{"formula": "W2MoS3Se3", "sg": "Cm", "case": "sheet, 2 layers", "xc": "PBE+D3(BJ)", "average nearest-neighbour interatomic distance [Å]": 2.445, "vertical height h between the lowest and highest atoms [Å]": 9.697, "average interlayer spacing [Å]": 6.260}
{"formula": "chalcopyrite silver gallium sulfide(110)", "sg": "I4̄2d, #122", "case": "18.0 Å thick film", "xc": "DFT (r2SCAN)", "theoretical smallest direct gap [eV]": 1.903, "observed": "bulk AgGaS2 (chalcopyrite, I-42d): band gap 2.7 eV (298 K)"}
{"formula": "ZrAl₂O₅", "sg": "Cmcm, #63", "xc": "MACE-MPA-0 (machine-learned potential)", "formation energy from the elements [eV/atom]": -3.24}
{"formula": "In2PSb", "sg": "Pmn21", "xc": "PET-OMat-S+D3(BJ) (machine-learned potential)", "bulk modulus K [GPa]": 50}